{"formula": "monoclinic Fe2Ta4S5Se5", "sg": "Cm", "case": "spins alternating (001) planes", "xc": "DFT (LDA)", "net magnetic moment [μB per atom]": 0.00}
{"formula": "rhombohedral Cr3Mn5O12", "sg": "R-3", "xc": "PBE+U", "net magnetic moment [μB per atom]": 1.45}
{"formula": "monoclinic Ba3CoPtO6", "sg": "C2/c", "xc": "PBE+U", "net magnetic moment [μB per atom]": 0.27}
{"formula": "trigonal CoAlNi", "sg": "P3m1", "xc": "DFT-PBEsol", "remark": "doubtful", "net magnetic moment [μB per atom]": 0.38}
{"formula": "monoclinic Ag2CoSnO4", "sg": "Pc", "xc": "PBE+U", "net magnetic moment [μB per atom]": 0.00}
{"formula": "hexagonal RhCo", "sg": "P-6m2", "xc": "MS2", "net magnetic moment [μB per atom]": 1.30}
{"formula": "BaCo2Sb2", "sg": "P4/nmm", "xc": "DFT-PBE", "net magnetic moment [μB per atom]": 0.12}
{"formula": "cubic manganese gallium nitride", "sg": "Pm-3m", "xc": "DFT-PBE", "net magnetic moment [μB per atom]": 0.56}
{"formula": "rhombohedral EuSrAsI", "sg": "R3m", "xc": "DFT-r2SCAN", "net magnetic moment [μB per atom]": 1.75}
{"formula": "CuFeBr4", "sg": "Cmmm", "xc": "DFT-PBE", "net magnetic moment [μB per atom]": 0.71}
{"formula": "rhombohedral manganese telluride", "sg": "R-3m", "xc": "PBE0", "net magnetic moment [μB per atom]": 0.00}
{"formula": "NiNbO4", "sg": "P2/c", "xc": "DFT-HSE06", "net magnetic moment [μB per atom]": 0.17}
{"formula": "trigonal LiCrS2", "sg": "P-3m1", "case": "on the lattice of LiTiS2", "xc": "DFT-r2SCAN", "net magnetic moment [μB per atom]": 0.75}
{"formula": "trigonal InVTe3", "sg": "P3m1", "xc": "DFT (LDA)", "net magnetic moment [μB per atom]": 0.40}
{"formula": "vanadium disulfide", "case": "2D slab", "xc": "DFT-PBE", "remark": "doubtful", "net magnetic moment [μB per atom]": 0.09}
{"formula": "orthorhombic Fe2CoPtNi8", "sg": "Amm2", "case": "-3.6% uniaxial strain along [001]", "xc": "DFT-PBEsol", "net magnetic moment [μB per atom]": 1.01}
{"formula": "monoclinic RuMoWTiO8", "sg": "Pm", "xc": "DFT-PBE", "net magnetic moment [μB per atom]": 0.02}
{"formula": "orthorhombic magnesium chromite", "sg": "Cmc2_1", "xc": "WC", "net magnetic moment [μB per atom]": 0.00}
{"formula": "rhombohedral La2RuAlO6", "sg": "R-3", "case": "-1.5% uniaxial strain along [0001], other dimensions held", "xc": "DFT-PBE", "net magnetic moment [μB per atom]": 0.10}
{"formula": "trigonal TiPtSe2Te2", "sg": "P-3m1", "case": "at 1 GPa", "xc": "DFT-HSE06", "net magnetic moment [μB per atom]": 0.03}
{"formula": "CrZrCN", "sg": "P4/mmm", "xc": "DFT-PBEsol", "remark": "not the ground state", "net magnetic moment [μB per atom]": 0.63}
{"formula": "orthorhombic Ag2Co2AlGaO6", "sg": "Pmm2", "case": "+2.4% biaxial strain in the (001) plane", "xc": "DFT-r2SCAN", "remark": "not the ground state", "net magnetic moment [μB per atom]": 0.52}
{"formula": "orthorhombic yttrium chromite", "sg": "Pnma", "case": "+2.4% shear strain between [100] and [001]", "xc": "DFT-PBEsol", "remark": "not the ground state", "net magnetic moment [μB per atom]": 0.60}
{"formula": "hexagonal TaAlCo6", "sg": "P-6m2", "xc": "DFT-PBEsol", "net magnetic moment [μB per atom]": 0.66}
{"formula": "orthorhombic AgMnTiO4", "sg": "Pnma", "xc": "PBE+U", "net magnetic moment [μB per atom]": 0.57}
{"formula": "rhombohedral MnSnTi2O6", "sg": "R3", "case": "on the lattice of MnCoTi2O6", "xc": "DFT-PBEsol", "net magnetic moment [μB per atom]": 0.50}
{"formula": "orthorhombic CoPtNi", "sg": "Imm2", "xc": "vdW-DF-cx", "net magnetic moment [μB per atom]": 0.94}
{"formula": "VSnS4", "sg": "P3m1", "xc": "r2SCAN+rVV10", "net magnetic moment [μB per atom]": 0.17}
{"formula": "tetragonal CoPtAl2", "sg": "P4/mmm", "case": "at 6 GPa", "xc": "DFT-PBEsol", "net magnetic moment [μB per atom]": 0.18}
{"formula": "hexagonal Co2AgAu", "sg": "P-6m2", "xc": "DFT-r2SCAN", "net magnetic moment [μB per atom]": 0.95}
{"formula": "austenite (iron)", "measured": "Fe (fcc, Fm-3m): saturation moment per atom 2.5 μB (film, metastable fcc, epitaxial, high-spin, lattice constant 3.65 A)", "xc": "DFT-PBEsol", "remark": "not the ground state", "net magnetic moment [μB per atom]": 0.00}
{"formula": "rutile NiF2", "sg": "P42/mnm", "case": "+1.2% biaxial strain in the (001) plane", "xc": "LAK", "net magnetic moment [μB per atom]": 0.00}